When the aqueous-phase conversion of [B(OH)₄]⁻ to [B(H₃SiO₄)(OH)₃]⁻ by H₄SiO₄ with release of H₂O (ligand, in any protonation state: silicate) is calculated with r2SCAN-D4/SMD//B3LYP-D4 with 12 explicit outer waters (remark: not checked against measurements, and ωB97M-V/SMD's mean absolute error on binding constants is 1.8 log units), the log10(K_eq) at T = 25 °C is 0.3.

We ran PBE0-D3(BJ)/SMD//B3LYP-D4 with 12 explicit outer waters on the substitution step from [WO₂(OH)₂(H₂O)₂] + H₂O₂ to [WO(O₂)(OH)₂(H₂O)₂] + H₂O in water (ligand, in any protonation state: peroxide) (remark: not checked against measurements, and ωB97M-V/SMD's mean absolute error on binding constants is 1.8 log units) and found that its log10(K_eq) at T = 25 °C is 2.8.

When the reaction [WO₂(OH)₂(H₂O)₂] + C₄H₆O₆ ⇌ [WO(C₄H₄O₆)(OH)₂(H₂O)] + 2 H₂O in aqueous solution (ligand, in any protonation state: L-tartrate) is calculated with ωB97M-V/C-PCM//B3LYP-D4 with no outer waters (remark: not checked against measurements, and ωB97M-V/SMD's mean absolute error on binding constants is 8.1 log units), the log10(K_eq) at T = 25 °C is 5.1.

When the aqueous equilibrium [Ti(OH)4(H2O)2] + HNO2 ⇌ [Ti(NO2)(OH)3(H2O)] + 2 H2O (ligand, in any protonation state: nitrite) is calculated with r2SCAN-D4/SMD//B3LYP-D4 with no outer waters (remark: not checked against measurements, and ωB97M-V/SMD's mean absolute error on binding constants is 8.1 log units), the log10(K_eq) at T = 25 °C is 5.8.